First-principles data

triclinic Pd₁₃Te₂ (space group P1̄) / r²SCAN / Pd 4d electron count per atom (filled states): 9.3 / mean energy of the filled palladium 4d states measured from the Fermi level: -2.50 eV / Te 5s electron count per atom (filled states): 1.7 / mean energy of the filled tellurium 5s states measured from the Fermi level: -12.43 eV / Te 5p electron count per atom (filled states): 3.7 / mean energy of the filled tellurium 5p states measured from the Fermi level: -5.44 eV
rhombohedral Al₃Fe₈ (space group R3̄m) / r²SCAN / saturation magnetic polarisation Js: 1.70 T / spin polarization at EF: -52 %
tetragonal CuOSY (space group P4/nmm) / r²SCAN / zz component of the Y electric-field-gradient tensor in its principal axis system: 6.74 ×10²¹ V/m² / EFG asymmetry (Y): 0.00 / zz component of the Cu electric-field-gradient tensor in its principal axis system: -0.158 ×10²¹ V/m² / EFG asymmetry (Cu): 0.00 / absolute value of the nuclear quadrupole coupling constant of copper: 0.842 MHz / max. NQR freq. (Cu): 0.421 MHz
Pb3O2(OH)Cl (space group Pmc21) / r2SCAN+rVV10 / electron effective mass: 0.54 m_e
NaCl-type AsHo / r²SCAN / unscreened free-electron (Drude) plasma energy: 2.04 eV / lowest plasmon energy: 11.40 eV / solar absorptance of an opaque sample: 63 % / visible transmittance T_vis at a film thickness of 10 nm: 40 % / average interband ε₂ between 800 and 2500 nm: 6.5
triclinic Cl₁₄PbTh (space group P1) / r2SCAN+rVV10 / average atomic basin volume of lead from Bader analysis: 18.9 Å3 / average atomic basin volume of thorium from Bader analysis: 19.7 Å3 / average atomic basin volume of chlorine from Bader analysis: 29.5 Å3
monoclinic CCa₂Mo₂Si₂ (space group C2/m) / r²SCAN / ρλ along the worst axis: 37.9 ×10⁻¹⁶ Ω m²
tetragonal InMg₃Pt₄ (space group I4/mmm) / r²SCAN / ρλ along the worst axis: 17.5 ×10⁻¹⁶ Ω m²